Calculated properties

With PBEsol on HSE06 geometries, we obtain for sodium replacing indium in bixbyite indium oxide (charge -1, spin 1/2, on the In site with 6 O at a mean 2.18 Å, about C1 symmetry, nucleus: Na with 6 O at 2.29 to 2.48 Å, part of the defect, 2.48 Å from the atom with the most spin) (remark: this charge is never the stable one) an e²qQ/h for ²³Na of 2.70 MHz and a spin density integrated over the atom's Voronoi cell of 0.001 electrons.
Calculations on As migration by the interstitial mechanism in wurtzite GaN (space group P63mc) (path: the lowest for long-range travel within one plane, charge +3) with DD-r²SCAN (remark: not checked against measurements) yield a diffusion energy barrier of 1.14 eV.
With r²SCAN+rVV10, we obtain for the reaction O-H* + MoCl5 → O-MoCl4* + HCl at a full inhibitor layer of aniline (bound by aniline + OH* → C6H6N* + H2O; 2.7 per nm²), less one molecule per cell, on a-MoO₃ with 4.1 OH/nm² (Mo native oxide model) (A = 1.46 nm² per cell) (remark: not checked against measurements; from a constrained structure, not a true saddle; one patch of a glass that a learned potential made; the constraint may raise the top) a ΔE_TS (vs. separated reactants) of -0.81 eV, an E_a from the adsorbed state of 1.06 eV and a transition-state destabilization by the inhibitor (positive if raised), inhibited minus uninhibited surface at their respective best sites of -0.51 eV.
With r2SCAN meta-GGA, we obtain for fcc iridium bicrystal with a Σ3 [11̄0] asymmetric tilt boundary joining (775̄) and (1̄ 1̄ 11) planes (remark: not checked against measurements) a work of separation into two free surfaces of 4.54 J/m^2.
Calculations on CHCCHCHCC adsorbed on Mo(110) with rev-vdW-DF2 (remark: this method missed its lab check) yield a reaction energy of formation from gaseous CH₄ and gaseous H₂ of 4.18 eV.
Calculations on an O atom (bonded to 1 In and 2 Zn; 3.97 Å from the defect) at an O vacancy holding one H (charge +1; as H on metal; the missing O was bonded to 3 In and 1 Zn; nearest metals Zn at 2.2 Å, In at 2.2 Å, In at 2.3 Å, In at 2.3 Å and Zn at 3.4 Å) in indium zinc oxide (amorphous, 2 In per 1 Zn) with r2SCAN meta-GGA (remark: not checked against measurements; a learned potential made the glass; without the cell's charged background, about 0.2 eV higher per unit of positive charge; with the core hole its sign may differ) yield an initial-state O 1s core-level binding energy shift relative to the O average in the defect-free film of -0.87 eV and a change in the atom's initial-state O 1s binding energy on introducing the defect of -0.31 eV.
Calculations on Sb in place of one Si atom 1.9 Å below the Si-terminated TaSi2(10-12) surface with BEEF-vdW on rescaled rev-vdW-DF2 geometries (remark: the same calculation in rev-vdW-DF2 missed its lab check on pure metals) yield an E_form(Sb_Si) with respect to SbH₃(g) − 3/2 H₂(g) and solid Si of 0.34 eV and an energy change on moving the impurity to this site from an equivalent site 4.2 Å below the surface of -0.13 eV.
Calculations on the gas-phase ion-pair formation e⁻ + GaCl2(PH3) → GaCl2⁻ + PH3⁺ + e⁻ with CCSD(T)//ωB97X-D3(BJ) (remark: not checked against measurements) yield a thermochemical threshold at 0 K of 7.15 eV.
Calculations on epitaxial Pt strained to the in-plane lattice of Mg(0001) with DFT (PBEsol) (remark: the same calculation in r2SCAN+rVV10 missed its lab check on wetting) yield a ΔE_f (ML 1) per atom vs. unstrained bulk metal, negative for wetting of 0.16 eV, an energy change per atom on transferring metal from its unstrained bulk to monolayer 2 of 1.01 eV, an energy change per atom on transferring metal from its unstrained bulk to monolayer 3 of 0.18 eV, a change in surface energy on adding the first monolayer, relative to the bulk metal of 0.30 J/m^2 and an energy per atom to bury the first monolayer beneath the top substrate layer of -1.10 eV.
With RPBE//r²SCAN+rVV10, we obtain for the reaction Al* + CO(g) → Al(CO)* at a top Al atom (originally bonded to 5 F) on α-AlF3(11-20) (1.39 nm² cell) (remark: not checked against measurements) a reaction energy ΔE for taking up the ligand of -0.39 eV.
With RPBE ΔSCF on r²SCAN+rVV10 geometries, we obtain for a surface W atom (bonded to 10 W, and to O of the adsorbate; level with the adsorbate-free surface's top heavy atom; one of 4 alike) beside reacted O2 (split into 2 × O (on W)) on pristine tungsten (110) substrate (areal coverage of 0.88 per square nanometer) (remark: its lab check passed, but had no case like this; other products may be lower) a W 4f7/2 core-level binding energy relative to E_F (calibrated against one experimental peak) of 31.41 eV and a W 4f7/2 binding energy shift relative to the substrate peak of 0.02 eV.
With DFT-LDA, we obtain for rutile TiO₂ with 1 Nd_Ti and 1 H_i per 8-f.u. cell (configuration: lowest energy found, geometry: stress-free, space group: P1, axes: ideal rutile with a ≤ b, single domain, 0 K, fixed strain) (remark: the same calculation in r2SCAN+rVV10 missed its lab check; the rutile cell is partly reconstructed; the cell is polar, so this may be a frozen ferroelectric's response; undoped rutile TiO2 comes out much too soft) an isotropic average of the static dielectric tensor of 49.4, a static dielectric constant along a of 41.0, a static permittivity ε_b of 47.3 and a c-axis static dielectric constant of 59.8.
With r2SCAN meta-GGA, we obtain for an O atom (bonded to 2 In, 1 Ga and 1 Zn; 3.49 Å from the defect) at interstitial H (charge -1; as a hydroxyl; nearest metals Ga at 2.5 Å, In at 2.6 Å, Zn at 2.8 Å, Zn at 2.9 Å and In at 3.1 Å) in amorphous InGaZnO4 (remark: such values missed their lab check; a learned potential made the glass; it may ionize in a larger cell; metals trap two of the electrons, and in HSE06 such forms are almost never as stable as charge +1) a C_Q(¹⁷O) of -2.11 MHz and a quadrupolar asymmetry of 0.01.
With HSE06 hybrid DFT, we obtain for tantalum replacing cadmium in hawleyite (cadmium sulfide) a PL band width W(300 K) for hole capture by the +2 state of 0.44 eV.
With ωB97M-V//ωB97X-D3(BJ), we obtain for the gas-phase dissociative electron attachment e⁻ + SbHMe2 → SbMe2⁻ + H (remark: not checked against measurements) a thermochemical threshold at 0 K of 1.95 eV.
With transition-state theory on rev-vdW-DF2//r²SCAN+rVV10, we obtain for the reaction O-H* + RuCp2 → O-Ru(C5H5)* + CpH (RuCp2 = bis(cyclopentadienyl)ruthenium) on β-Si3N4(0001) with 6.0 OH and 6.0 NH per nm² (1.50 nm² cell, gas at 10 Pa) (remark: not checked against measurements; the slab has a lower form) an Arrhenius activation energy for product desorption into the gas phase at 250 °C of 1.35 eV and a log10 of the first-order rate constant for desorption of the gaseous product in s⁻¹ at 250 °C of 6.0.
Calculations on the etch step (*Si)3SiH + HF(g) + NH3(g) → (*Si)3SiF + H2(g) + NH3(g) (HF replacing H, with NH3 as the proton's relay) on Si(111) with every top Si atom bearing a single H (surface area of 1.15 nm² per cell) with r²SCAN+rVV10 yield a lower limit of the imaginary vibrational frequency at the transition state of 239 1/cm.
Calculations on the gas-phase dissociative electron attachment e⁻ + RhCp(PF3) → Rh(PF3) + Cp⁻ with r²SCAN-D4//ωB97X-D3(BJ) (remark: not checked against measurements; a ground state's spin is unsure) yield a thermochemical threshold at 0 K of 1.27 eV.
With r2SCAN meta-GGA, we obtain for a Si dangling orbital (•Si≡Ge2O) in the near-interface region of HfO₂/SiO₂ on (001)-oriented Si₀.₇₅Ge₀.₂₅ strained to the Si lattice (0.4 Å into the Si0.75Ge0.25 from interface 4, the lower (001) face of Si0.75Ge0.25 against SiO2, total charge 0, reaction: Si-H + H2O → Si-OH + H2) (remark: one path at one site in one model; not checked against measurements) a reactant-state energy measured from the neutral passivated site and a gas-phase H₂O molecule at infinite separation of -1.36 eV and a TS energy vs. isolated neutral passivated site + H₂O(g) of 1.06 eV.
Calculations on sulfur replacing oxygen in β-gallium oxide (space group C2/m, monoclinic) (charge +2, on the O site with 3 Ga at 1.84 to 1.94 Å, atom: Ga with 3 O at 1.80 to 1.84 Å and 1 S at 2.25 Å, 2.2 Å from the defect) with PBEsol ΔSCF on r²SCAN geometries (remark: such values missed their lab check, which had only other elements) yield a Ga 2p core-level shift relative to the same site in the perfect crystal of 0.86 eV and a Ga 2p core-level shift with respect to the site-averaged pristine bulk value of 0.93 eV.
With r2SCAN meta-GGA, we obtain for a free-standing 1.77 nm thick (001) film of NbAs (space group I41md) (12 atomic layers, unlike faces with the top one Nb-terminated, with 8.3 O atoms/nm² adsorbed in an ordered layer on the top face) (remark: this method missed its lab check on elements' work functions) a (Φ_top + Φ_bottom)/2 of 5.26 eV.
Calculations on SiCl₂ adsorbed on the clean NiSi(010) surface, indexed in the Pnma setting with b shortest (undissociated, 0.89 molecules/nm²) with rev-vdW-DF2 (remark: may include a relaxation of the slab itself; the thin slab distorts; the surface is metastable, as it has a lower form; at best metastable, as a reacted form is lower in r2SCAN+rVV10) yield a minimum Si–Si bond length, adsorbate to surface of 2.33 Å.
Calculations on the 180° domain wall on the (213̄0) plane in wurtzite SiC (IDB* with kinks 2.5 u.c. apart, migration step = shift of the existing kinks) with LDA on r²SCAN+rVV10 geometries (remark: not checked against measurements) yield a γ_DW of 557 mJ/m² and a domain-wall migration barrier per unit area of 366.2 mJ/m².
With r²SCAN+rVV10, we obtain for monoclinic (P21/c) ZrO2 with Gd on 12.5% of the cation sites and compensating vacancies on 3.12% of the O sites (clamped to the polar phase's (111) plane at +2% biaxial strain, in its own lowest orientation, one quasi-random Zr28Gd4O62 cell) a ρ of 6.195 g/cm3 and an effective polar optical phonon frequency of 327 1/cm.